Within transition-state theory on r²SCAN+rVV10, the reaction C4H12NSi* + H2 → C4H13NSi + H* at a full inhibitor layer of bis(dimethylamino)dimethylsilane (bound by SiMe2(NMe2)2 + H* → SiC4H12N* + C2H7N; 2.1 per nm²) on a-SiO2 slab with 4.1 surface OH per nm² (1.45 nm² supercell, gas pressure 10 Pa) (remark: this method missed its lab check on layers' densities and losses; one patch of a glass that a learned potential made; the slab has a lower form) is found to have a lg(k_des/s⁻¹) for gaseous product desorption, T = 250 °C of 11.6 and a base-10 logarithm of the reactive sticking coefficient, 250 °C of -27.2.